DFT results

Within hybrid DFT (HSE06), Cs2MgMnF6 (P4/mmm) is found to have a maximum on-site magnetic moment of 4.31 μ_B, a spontaneous magnetization of 0.00 T and a FM stabilisation energy against the most favourable competing order of -8 meV per magnetic atom.

AgSc2AsTe2 (P-3m1, No. 164) was studied in DFT (r2SCAN), where its calculated density equals 5.95 g/cm3, its energy relative to the most stable decomposition products equals 66 meV/atom, its cohesive energy of the solid equals 4.14 eV atom⁻¹ and its N(EF) equals 0.11 per eV per atom.